Simulation summary

compound	symmetry	functional	remark	net magnetization [μB/atom]
Mg12W11SeO48	C2	r2SCANh	-	0.00
tetragonal Ti₂Mo₃S	P4/nmm	rev-vdW-DF2	-	0.00
orthorhombic Ni₂PdIrO₈	Cmm2	r2SCAN	-	0.21
Ta3Ga2C2	P-3m1	r2SCAN	-	0.00
V7Mn6Fe2	P2/m	r2SCAN	the magnetic order is undecided	0.57
orthorhombic BaGe	Cmcm	r2SCAN+rVV10	-	0.00
orthorhombic Gd₂Zr₂O₇	Pmm2	r2SCAN	the magnetic order is undecided	0.00
cubic ordered Hf₀.₅Zr₀.₅C	Fd3̄m	r2SCAN	-	0.00